According to PET-OMat-S (machine-learned potential), tellurium-site tin (Sn_Te) in moncheite (PtTe2) (1 in 18) has an energy of substitution of -0.09 eV.

According to PBEsol, lithium-site lead (Pb_Li) (next to 1 As, 3 Li and 2 Sb) in Cs2Li4AsSb [#25] (1 in 16) (remark: doubtful) has an energy of substitution of 1.44 eV.

According to r2SCAN, zirconium-site ruthenium (Ru_Zr) in Al4Zr2C5 [#166] (1 in 8) has an energy of substitution of 4.18 eV.

At the OFR2 level, Ta substituting for Ti (next to 12 Ti) in Ti4Zn [I4/mmm] (1 in 20) (remark: doubtful: it includes the strain energy of another functional's geometry) shows an energy of substitution of 0.10 eV.

According to r2SCAN+SOC, germanium-site gallium (Ga_Ge) in BaAg2GeSe4 [#23] (1 in 4) (remark: doubtful: it includes the strain energy of another functional's geometry) has an energy of substitution of -0.72 eV.

At the rev-vdW-DF2 level, carbon-site boron (B_C) (next to 3 Hf and 3 Zr) in Hf3Zr2C2N3 [#8] (1 in 6) (remark: doubtful: it includes the strain energy of another functional's geometry) shows an energy of substitution of 1.00 eV.

According to SOGGA11, Ta substituting for Ga in zinc-blende GaAs [F-43m] (1 in 16) (remark: doubtful: it includes the strain energy of another functional's geometry) has an energy of substitution of 1.91 eV.

According to PET-OMAD-S (machine-learned potential), scandium-site lutetium (Lu_Sc) in La3Sc2Ge3 [#193] (1 in 8) has an energy of substitution of -0.12 eV.

At the HSE06 level, lead-site bismuth (Bi_Pb) (site 2 of 3) in Pb3CdSnTe5 [#8] (1 in 9) shows an energy of substitution of 0.95 eV.

At the r2SCAN+SOC level, silicon-site indium (In_Si) (9-fold site) in ScRh3Si7 [#167] (1 in 28) (remark: doubtful: it includes the strain energy of another functional's geometry) shows an energy of substitution of 0.93 eV.

According to PET-MAD-S 1.6 (machine-learned potential), tellurium-site chlorine (Cl_Te) in Cu2HgSnTe4 [#121] (1 in 16) has an energy of substitution of -0.29 eV.

According to PET-OMat-S (machine-learned potential), germanium-site nickel (Ni_Ge) (site 1 of 3) in La2Zn3AlGe4 [#21] (1 in 12) has an energy of substitution of -0.75 eV.